HfO2 in Pca21, N on O's site, on the O site with 3 Hf neighbours at a mean 2.10 Å, net spin 0 μB at charge +1 and 1 μB at charge 0 by HISS (remark: a lower electronic state was found; such values missed their lab check) => vertical photoionization energy (hole release from charge +1) 6.92 eV
monoclinic ZrO2 in P21/c, Y on Zr's site, net spin 2 μB at charge +1 and 1 μB at charge 0, in a metastable form at charge 0 by DD-r2SCAN (remark: the same atoms are lower as another defect; the host also self-traps holes; such values missed their lab check) => vertical photoionization energy (hole release from charge +1) 2.16 eV
beta-Ga₂O₃, substitutional P on the O site (P_O), 3-fold Ga-coordinated O site, mean distance 1.91 Å, total magnetic moment 0 μB for q = +1 and 1 μB for q = 0, metastable configuration for q = +1 by HSE (remark: a lower electronic state was found; one charge is never the lowest (negative U); such energies were too low in their lab check) => vertical photoionization energy (electron release from charge 0) 3.38 eV
4H-SiC in P6₃mc, substitutional P on the C site neighboring the H interstitial (P_C–Hᵢ), k-type C site, M = 0 μB (q = +2), M = 1 μB (q = +1), metastable structure at q = +1 by r²SCAN (remark: one charge is never the lowest (negative U); it has rearranged away from the named sites; the pair isn't bound at some charges; such energies were too low in their lab check) => vertical photoionization energy (electron release from charge +1) 0.78 eV, vertical emission energy if radiative (hole capture at charge +1) 1.83 eV
rutile TiO₂, substitutional Co on the Ti site (Co_Ti), spin state with total moment 2 μB for defect charge +1 and 1 μB for defect charge 0 by DD-r2SCAN (remark: one charge is never the lowest (negative U); the same atoms are lower as another defect; depends on the cell's size; the host also self-traps holes; such values missed their lab check) => vertical photoionization energy (hole release from charge +1) 1.64 eV
diamond cubic Si in Fd-3m, Bi on Si's site next to Bi on Si's site, net spin 1 μB at charge +1 and 0 μB at charge 0 by DD-r2SCAN (remark: one charge is never the lowest (negative U); it has rearranged away from the named sites; the pair isn't bound at some charges; such values missed their lab check) => vertical photoionization energy (electron release from charge 0) 0.67 eV, vertical emission energy if radiative (hole capture at charge 0) 0.47 eV
2H-WS₂ in P6₃/mmc, H interstitial (Hᵢ), total magnetization (μB): 0 for q = +1, 1 for q = 0, metastable minimum for q = +1 by HISS (remark: such values missed their lab check) => vertical photoionization energy (electron release from charge 0) 1.42 eV, vertical emission energy if radiative (hole capture at charge 0) 0.23 eV
GaN, substitutional P on the N site neighboring a N vacancy defect (P_N–Vac_N), spin state with total moment 1 μB for defect charge 0 and 0 μB for defect charge -1 by HISS (remark: such values missed their lab check) => vertical photoionization energy (electron release from charge -1) 1.55 eV, vertical emission energy if radiative (hole capture at charge -1) 2.51 eV
ZrHfO₄ in Pc, substitutional Ag on the Hf site (Ag_Hf), total magnetization (μB): 2 for q = +1, 1 for q = 0, metastable minimum for q = 0 by DD-r2SCAN (remark: the same atoms are lower as another defect; the host also self-traps holes; such values missed their lab check) => vertical photoionization energy (hole release from charge +1) 2.25 eV
hexagonal La₂O₃ in P3̄m1, substitutional Si on the La site (Si_La), spin state with total moment 0 μB for defect charge +1 and 1 μB for defect charge 0 by HISS (remark: one charge is never the lowest (negative U); depends on the cell's size; such values missed their lab check) => vertical photoionization energy (electron release from charge 0) 1.64 eV
beta-Si₃N₄ in P6₃/m, H interstitial neighboring the H interstitial (Hᵢ–Hᵢ), total magnetization (μB): 1 for q = -1, 0 for q = -2, metastable minimum for q = -2 by HISS (remark: one charge is never the lowest (negative U); a lower electronic state was found; the pair isn't bound at some charges; such values missed their lab check) => vertical photoionization energy (electron release from charge -2) 2.70 eV, vertical emission energy if radiative (hole capture at charge -2) 3.92 eV
Si2N2O in Cmc21, P on Si's site, net spin 0 μB at charge +1 and 1 μB at charge 0 by DD-r2SCAN (remark: one charge is never the lowest (negative U); such values missed their lab check) => vertical photoionization energy (electron release from charge 0) 4.68 eV, vertical emission energy if radiative (hole capture at charge 0) 3.37 eV